compound & symmetry & case & functional & remark & result \\
\hline
MgScHfFe & P4mm & (110) face, 6.5 Å thick film & mTASK & doubtful & density of states within about 0.2 eV of the Fermi level 0.768 states/eV per atom \\
ZrCuGa & Pnma & (010) face, 8.3 Å thick film & PBEsol & - & density of states within about 0.2 eV of the Fermi level 0.889 states/eV per atom \\
CaLa2Ni4Ga2 & C2/m & (010) surface, 4.1 Å film & PBEsol & - & density of states within about 0.2 eV of the Fermi level 0.548 states/eV per atom \\
YTi2Rh3 & P4/mmm & (101) face, 8.8 Å thick film & r2SCAN+SOC & - & density of states within about 0.2 eV of the Fermi level 0.750 states/eV per atom \\
Sc6Zr2Ag & - & slab model of the (10-10) surface, thickness ≈ 15 Å, indices referred to the ordered cell, Hf substituted for the outermost Sc & HSE06 & - & density of states within about 0.2 eV of the Fermi level 1.077 states/eV per atom \\
C14 Nb2Ni3Si & - & (10-10) face, 8.3 Å thick film & r2SCAN & - & density of states within about 0.2 eV of the Fermi level 1.203 states/eV per atom \\
Ca5Au4Ge & P4/mmm & - & PBEsol & - & density of states within about 0.2 eV of the Fermi level 0.568 states/eV per atom \\
Sr2Cu & I4/mcm & (101) face, 10.3 Å thick film & rev-vdW-DF2 & - & density of states within about 0.2 eV of the Fermi level 0.796 states/eV per atom \\
PtIn2 & I4/mcm & (101) face, 10.6 Å thick film & r2SCAN+SOC & doubtful & density of states within about 0.2 eV of the Fermi level 0.454 states/eV per atom \\
TiTaMoIr & - & slab model of the (110) surface, roughly 9 angstroms thick & HSE06 & - & density of states within about 0.2 eV of the Fermi level 0.471 states/eV per atom \\
CoPtCu & I4mm & (100) surface, 5.3 Å film & LDA & - & density of states within about 0.2 eV of the Fermi level 1.166 states/eV per atom; spin polarisation near the Fermi level -61.55 %; largest spin moment on one atom 1.830 μB \\
KAu3Sn3 & Pmmn & (010) surface, 11.5 Å film & r2SCAN & - & density of states within about 0.2 eV of the Fermi level 0.358 states/eV per atom \\
SrPdAl3 & - & slab model of the (100) surface, roughly 13 Å in thickness, outermost Al sites occupied by Ga & mBEEF & doubtful & density of states within about 0.2 eV of the Fermi level 0.476 states/eV per atom \\
Hf3Zr6N & Cmc21 & (010) face, 8.4 Å thick film & r2SCAN+SOC & - & density of states within about 0.2 eV of the Fermi level 1.001 states/eV per atom \\
Pd3Au4 & Immm & (010) face, 9.8 Å thick film & HSE06 & - & density of states within about 0.2 eV of the Fermi level 0.285 states/eV per atom \\
In2AsSb & C2/m & (010) face, 10.1 Å thick film & LDA & - & density of states within about 0.2 eV of the Fermi level 0.333 states/eV per atom \\
BaZn & P63/mmc & (11-20) face, 11.5 Å thick film & PBEsol & - & density of states within about 0.2 eV of the Fermi level 0.794 states/eV per atom \\
LaGa2Al4 & Cmmm & (100) face, 8.5 Å thick film & r2SCAN & - & density of states within about 0.2 eV of the Fermi level 0.439 states/eV per atom \\
VRh4Pt4 & I4/mmm & (110) face, 11.5 Å thick film & HSE06 & - & density of states within about 0.2 eV of the Fermi level 0.657 states/eV per atom \\
CoGaGe & P4/nmm & (100) face, 9.8 Å thick film & LDA & - & density of states within about 0.2 eV of the Fermi level 0.525 states/eV per atom; largest spin moment on one atom 0.001 μB \\
Hf2Au2In & P42/mnm & (101) face, 10.2 Å thick film & vdW-DF-cx & - & density of states within about 0.2 eV of the Fermi level 0.611 states/eV per atom \\
Ag2CuInS4 & I-4 & (100) face, 14.0 Å thick film & r2SCAN+D3(BJ)-ATM & - & density of states within about 0.2 eV of the Fermi level 0.536 states/eV per atom \\
Co2PtTe6 & P-31m & (11-20) surface, 10.0 Å film & HSE06 & - & density of states within about 0.2 eV of the Fermi level 0.503 states/eV per atom \\
SnAsSe3 & R3m & - & rev-vdW-DF2 & - & density of states within about 0.2 eV of the Fermi level 0.518 states/eV per atom \\